DFT results

compound  space group  case  method  remark  ²⁷Al C<sub>Q</sub> [MHz]  ∫(ρ↑ − ρ↓) dV over the atom's Voronoi cell [electrons]
alpha-alumina  R-3c  oxygen divacancy (VO–VO), charge +1, spin 1/2, about Ci symmetry, nucleus: Al with 4 O at 1.85 to 1.97 Å, 3.27 Å from the atom with the most spin, mean of 2 alike  PBEsol on HSE06 geometries  -  8.13  0.114
aluminum nitride  -  interstitial O (O<sub>i</sub>), charge -1, spin 1/2, about Cs symmetry, nucleus: Al with 5 N at 1.92 to 2.05 Å, 2.05 Å from the atom with the most spin  r2SCAN on HSE06 geometries  this charge is never the stable one  2.06  0.018
wurtzite GaN  P63mc  Al on Ga's site next to interstitial N, charge 0, spin 1/2, about C1 symmetry, nucleus: Al with 5 N at 1.85 to 2.15 Å, part of the defect, 1.85 Å from the atom with the most spin  r2SCAN on HSE06 geometries  -  9.32  0.006
zinc oxide  -  defect pair of an Al-on-Zn substitution and the Zn vacancy (AlZn–VZn), charge +1, spin 1, about Cs symmetry, nucleus: Al with 4 O at 1.73 to 1.81 Å, part of the defect, 4.8 Å from the atom with the most spin  PBEsol on HSE06 geometries  -  -5.67  0.000